At the DFT (r2SCAN) level, Ir1 O6 Sb1 Sr1 in P-31c shows an antiferromagnetic transition temperature of 59 K, a magnetic transition temperature (MFA) of 101 K, a paramagnetic Curie–Weiss temperature of 98 K, a magnon energy bandwidth of 39 meV, a fastest spin-wave speed of 2.0 km/s and a minimum spin-wave velocity of 0.35 km/s.